Formula & Space group & Case & Theory & Remark & μ(Ca) at the nearest site to the fault plane [μB] \\
\hline
Ti & P63/mmc & Ca on Ti's site at the I2 stacking fault on (0001) & DFT-r2SCAN & this method probably overstates the magnetism & 0.02 \\